Calculated properties

We ran r²SCAN on a (010) slab of Ga5Cu2Ba (space group No. 71) (7.1 Å thick film) (remark: doubtful) and found that its work function Φ is 3.7 eV.

We ran r2SCAN+SOC on a neutral Sb-site vacancy (VSb) in Ga4NP2Sb (space group No. 25) (supercell size: 32 atoms, reference: pure elements) (remark: doubtful: it includes the strain energy of another functional's geometry) and found that its formation energy E_f is 0.1 eV.

Measurements on ZrSiO4 (phase not stated) find a band gap of 6.5 eV (approximate). When reidite (ZrSiO4) (space group No. 88) is calculated with DSH, the calculated max. energy gap near E_F is 7.360 eV and the calculated occupied-unoccupied gap is 7.360 eV.

We ran HISS on a S-for-I substitution (SI) (site 2 of 3) in SnI2 (space group No. 12) (1 in every 18 substituted) and found that its net spin magnetization integrated over the cell is 1 μB and its largest on-site spin moment is 0.162 μB.

When a (11-20) slab of Zr2HfSiC4 (space group No. 156) (3.4 Å thick film) is calculated with HSE06, the ionization potential is 4.1 eV.

When Cu substituting for Si in 3C-SiC (space group F-43m) (1 in 27) is calculated with TASK (remark: doubtful), the net spin magnetization integrated over the cell is 1.075 μB and the largest on-site spin moment is 0.250 μB.

In experiments on ZnSe (F-43m), the surface energy is 0.6 J/m² ((110) face, fracture energy, fracture experiments). When a (11-20) slab of ZnSe (space group No. 160) (10.0 Å thick film) is calculated with mBEEF (remark: doubtful: it includes the strain energy of another functional's geometry), the surface energy is 0.3 J/m².

When a Bi-for-P substitution (BiP) (site 4 of 8) in ordered Ta0.375Nb0.625P (space group No. 8) (1 in every 16 substituted) is calculated with HSE06, the near-Fermi-level density of states (DOS, window half-width ≈ 0.4 eV) is 0.149 states/eV per atom.